Calculated properties

We ran r2SCAN+D3(BJ)-ATM on ordered Cd0.5Zn0.5Se0.5Te0.5 in I2_12_12_1, no. 24 and found that its theoretical band gap is 1.2 eV. In experiments on HgSe (F-43m), the band gap is 0.0 eV (zero-gap material). When zincblende HgSe is calculated with HSEsol, the theoretical band gap is 0.0 eV. We ran DFT-PBEsol on CuPdNi2Ge2 in P4mm (remark: doubtful: the cell is unstable against strain in DFT) and found that its elastic constant C11 is 192.2 GPa, its elastic constant C12 is 146.6 GPa, its elastic constant C13 is 135.0 GPa, its elastic constant C33 is 278.8 GPa and its elastic constant C44 is -87.11 GPa. We ran DFT-HSE06 on Fe3Pt6MnNi2 in C2/m (remark: not the ground state) and found that its theoretical band gap is 0.0 eV. When NaAuBaSe2 in P2/c, no. 13 (lattice parameters set to NaAuPbSe2 values) is calculated with DFT-HSE06, the theoretical smallest direct gap is 3.292 eV. We ran DFT-r2SCAN on Cs2RbBr3F6 in C2/m, no. 12 and found that its hole mass (harmonic mean over directions) is 3.408 m_e, its highest zone-centre vibration of the computed cell is 454.8 cm⁻¹ and its energy of mixing from RbBrF2 and CsBrF2 in the R-3m structure is 0.339 meV/atom. We ran DFT-PBEsol on Pb2HgSeS2 in C2/c, no. 15 and found that its energy of formation is -0.4 eV per atom. When La2CuAl3 in Cm, no. 8 is calculated with MACE-MPA-0 (machine-learned potential) (remark: without LO-TO splitting), the top optical phonon is 294 cm⁻¹. We ran DFT-PBEsol on ordered BaS0.25Se0.75 in Cmmm, no. 65 and found that its volume is 34 Å³ per atom. We ran MGGAC on ZrRuAl2 in F-43m and found that its theoretical smallest direct gap is 0.642 eV. We ran r2SCAN+rVV10 on ordered Mg0.25Zn0.75S0.75Te0.25 in P3m1, no. 156 and found that its theoretical smallest direct gap is 0.996 eV. When CdIn2PbCl6 in R3, no. 146 is calculated with DFT-r2SCAN, the hole mass (harmonic mean over directions) is 6.339 m_e. When Hf3Cu in P4/mmm (on the lattice of Hf3Pd) is calculated with optPBE-vdW (remark: without LO-TO splitting), the top optical phonon is 148 cm⁻¹. We ran DFT-r2SCAN on BaSrPt in I4mm, no. 107 (lattice parameters set to BaSrCu values) (remark: doubtful) and found that its resistivity from phonons at 300 K (in the basal plane) is 81.93 μΩ cm, its resistivity from phonons at 300 K (along c) is 42.02 μΩ cm, its electron-phonon coupling constant λ is 0.391 and its electrons' mean free path at 300 K is 9.905 nm. When RhCu5 in Cmmm, no. 65 is calculated with DFT (LDA) (remark: doubtful: it includes the strain energy of another functional's geometry), the energy of formation is 0.0 eV per atom. When LaRhGe in P4/nmm, no. 129 is calculated with PBEsol+DMFT, the largest lasting moment of a d shell in the paramagnet is 0.086 μB, the largest instantaneous moment of a d shell is 1.224 μB and the mass enhancement of the quasiparticles is 1.051. We ran DFT-PBEsol on Cs2NaAuO in P4/mmm, no. 123 (remark: doubtful) and found that its hole mass (harmonic mean over directions) is 1.139 m_e. When In6AsSb5 in Pmm2, no. 25 is calculated with DFT-PBEsol, the volume is 34 Å³ per atom. When Ag2SnSe3 in Imm2, no. 44 is calculated with rev-vdW-DF2, the energy of formation is -0.2 eV per atom. We ran DFT-r2SCAN on ordered BaGa2Te2.5Se1.5 in Pm, no. 6 (remark: doubtful) and found that its hole mass (harmonic mean over directions) is 0.696 m_e. When Rb2Na2STe in P4mm is calculated with DFT-PBEsol (remark: without LO-TO splitting), the top optical phonon is 200 cm⁻¹. We ran DFT-r2SCAN on SrBa2Zn2Ga2 in R-3m, no. 166 and found that its energy of formation is -0.4 eV per atom. We ran PET-OMat-S (machine-learned potential) on Co2MoSi3 in P-4m2 and found that its energy of formation is -0.4 eV per atom. We ran DFT-PBEsol on Y2O2S in P6_3/mmc, no. 194 and found that its volume is 16 Å³ per atom.